We ran r2SCAN on the (001) surface of MgO (Fm-3m) (6.3 Å film) and found that its ionization potential is 5.4 eV. In experiments on MgO (Fm-3m), the ionisation energy is 9.1 eV (UPS).
When the (110) thortveitite-type Mg₂As₂O₇ surface (15.3 Å slab) is calculated with PBEsol (remark: doubtful: the cells may differ in a second way, such as a distortion that only some of them made, so their differences needn't come from the stated change), the ionization potential is 7.6 eV.